Simulation summary

Calculations on the scandium indium aluminum nitride ScIn3Al2N6 (P3m1) (+3% [0001] uniaxial strain) with PBEsol yield a ΔE vs. the undeformed cell of 7.934 meV atom⁻¹ and an applied uniaxial stress (σ > 0 for tension) of 6.533 GPa.